Simulation summary

crystal  space group  theory  electron band mass [m_e]
Cs2AgBr7  I4/mmm  GGA-PBEsol  0.15